Formula  Symmetry  Case  measured  Method  Theoretical band gap [eV]
tetragonal N2O5Ti4  I4cm  -  -  HSE06 hybrid DFT  2.7
orthorhombic GeOSr3  Pnma  external pressure of 6 GPa  -  GLLB-SC  0.9
monoclinic Al6AsN2P3  Cm  -  -  DFT-LDA  0.4
rhombohedral AlB2O6Sr  R-3  external pressure of 6 GPa  -  MN12-L  0.0
trigonal Al4As3In2Sb3  P3m1  -  -  r²SCANh  0.6
triclinic CdHgO6V2  P1  ordered, space group P1, 100% unlike pairs  -  HSE12s  1.3
cubic NZn4  Pm-3m  -  -  WC  0.0
LaCdPS  R-3m  -  -  TASK  1.4
PdHCl6  C2/m  -  -  vdW-DF  0.0
monoclinic Al2As2Bi2GaIn  Cm  keeping the InAl2GaAs2Sb2 lattice  -  B3LYP  0.7
monoclinic F8Mg2NiSr  P2/m  -  -  HISS  8.0
NaCdAsO4  I-4  on the lattice of NaZnAsO4  -  HSE06 hybrid DFT  4.3
PbZnTe2  R3m  -2% biaxial strain in the (0001) plane  -  HSE06+D3  1.2
hexagonal Ge2Si  P6222  -  -  OFR2  0.0
trigonal C4Si2VW  P3m1  -  -  HSE06 hybrid DFT  0.0
tetragonal GaMn2NNi  P4/mmm  -  -  HSE06 hybrid DFT  0.0
PbSnTe2  P4/mmm  -2.25% biaxial strain in the (001) plane, other dimensions held  -  TPSS  0.0
2H-niobium ditelluride  P63/mmc  -  NbTe2 (phase not stated): band gap = 0 eV (metallic, no gap)  HSE06+D3(BJ)  0.0
monoclinic CoGaGeSc2  C2/m  -4.5% [100] uniaxial strain, lateral dimensions fixed  -  r2SCAN meta-GGA  0.0
monoclinic SSe3SnZr  Cm  -  -  rev-vdW-DF2  0.0
orthorhombic PbS2Sn  Amm2  under biaxial strain of -1% in the (001) plane  unstrained PbS2Sn (Pnma): optical gap = 1.05 eV  HSE06 hybrid DFT  0.8
orthorhombic BaCa2N4SrZn2  Amm2  -  -  HSE06 hybrid DFT  1.4
tetragonal Ge4HgIr8Li3  I4/mmm  -  -  r2SCAN meta-GGA  0.0
trigonal Al2AuPd  P-3m1  -  -  HSE03  0.0